DFT results

compound, space group, system, functional, remark, result, lab value
Cs2AgBiF6, Fm-3m, -, r2SCAN meta-GGA, -, modulus of rigidity 12 GPa; Young's modulus E 34 GPa, -
InAlO3, R3c, -, DFT (PBE), -, crystallographic density Dx 5.98 g/cc; decomposition energy ΔEd (compound minus competing phases) 68 meV per atom; cohesion energy 5.22 eV per atom, -
Mn2IBrCl2, R3m, -, r2SCAN+rVV10, -, E_f -1.31 eV per atom, -
Rb3Np4O13, Cmcm, -, r2SCAN meta-GGA, -, calculated Eg^dir 0.43 eV, -
BaB2O3F2, P321, -, DFT (PBE), -, E_f -2.90 eV per atom, -
HfIrSi, Pnma, -, r2SCAN meta-GGA, -, calculated VBM–CBM gap 0.00 eV, "band gap 0 eV (C37 (Co2Si type), a metal, no gap)"
beryllium aluminate, Pnma, -, HSE06 hybrid DFT, -, calculated VBM–CBM gap 8.33 eV, band gap 9.0 eV (approximate value)
MgSn(CO3)2, R-3, -, r2SCAN meta-GGA, -, volume 11.4 Å^3/atom, -
LiInP2Se6, P-31c, -, HSE06 hybrid DFT, -, calculated VBM–CBM gap 1.94 eV, -
IrTeCl, Pmmn, -, r2SCAN+rVV10, -, net magnetization 0.00 μB/atom, -
TaSeS, P63mc, -, r2SCAN+rVV10, the magnetic order is undecided, abs(P(EF)) 46 %, -
Ir4ZnB3, Amm2, -, DFT (PBE), -, crystallographic density Dx 15.37 g/cc; decomposition energy ΔEd (compound minus competing phases) -19 meV per atom; cohesion energy 6.41 eV per atom; D(EF) 0.30 per eV per atom, -
CuF4, Fdd2, -, r2SCAN+rVV10, -, E_f -1.21 eV per atom, -
ZrIr4Be, P4/nmm, -, r2SCAN meta-GGA, -, crystallographic density Dx 17.21 g/cc; decomposition energy ΔEd (compound minus competing phases) 77 meV per atom; cohesion energy 6.98 eV per atom; D(EF) 0.52 per eV per atom, -
MgGa2Te4, R-3m, -, HSE06 hybrid DFT, -, calculated VBM–CBM gap 0.60 eV, -
SnH4, I-42m, -, rev-vdW-DF2, -, calculated VBM–CBM gap 4.77 eV, -
AgBiOS, P4/nmm, -, r2SCAN meta-GGA, -, volume 17.9 Å^3/atom, -
YPaW2N6, Imm2, -, r2SCAN meta-GGA, -, net magnetization 0.00 μB/atom, -
Lu2HfO4F2, P-3m1, -, HSE06 hybrid DFT, -, calculated Eg^dir 6.40 eV; crystallographic density Dx 9.75 g/cc; decomposition energy ΔEd (compound minus competing phases) 65 meV per atom, -
Ba4O3I2, Ibam, -, r2SCAN meta-GGA, -, net magnetization 0.00 μB/atom, -
Cs3NiO2(O2)2, P1, -, r2SCAN+U, -, maximum on-site magnetic moment 0.80 Bohr magnetons; magnetization 0.15 T; E(lowest non-FM order) − E(FM) 2 meV per magnetic atom, -
K2InCl3, Cmmm, -, r2SCAN+rVV10, -, net magnetization 0.00 μB/atom, -
BaYCuSe3, Cmcm, -, r2SCAN meta-GGA, -, net magnetization 0.00 μB/atom, -
Li2(N3)Cl, P-4m2, -, DFT (PBE), -, E_f -0.69 eV per atom, -
NaBeNbO4, I-4, -, HSE06 hybrid DFT, -, volume 14.1 Å^3/atom, -
Na2Cu4Te3, P-3m1, -, r2SCAN meta-GGA, -, net magnetization 0.00 μB/atom, -
LaYNb2O8, C2, -, r2SCAN meta-GGA, -, E_f -3.43 eV per atom, -
K2PtAs2, Cmcm, no spin, DFT (PBE), -, crystallographic density Dx 4.82 g/cc; cohesion energy 3.15 eV per atom, -
lead iodate, Aea2, -, DFT (PBE), -, crystallographic density Dx 6.02 g/cc; decomposition energy ΔEd (compound minus competing phases) 6 meV per atom; cohesion energy 3.24 eV per atom, "Pb(IO3)2 (orthorhombic, Pbcn): density 6.5 g/cm³ (298 K)"
Pb2TiMoO7, Ima2, -, r2SCAN meta-GGA, -, crystallographic density Dx 7.48 g/cc; decomposition energy ΔEd (compound minus competing phases) 127 meV per atom; cohesion energy 5.36 eV per atom, -
Cs2NiAs2, Pnma, -, HSE06 hybrid DFT, -, calculated Eg^dir 1.98 eV, -
Na2LaBiTe4, C2, -, r2SCAN+rVV10, -, net magnetization 0.00 μB/atom, -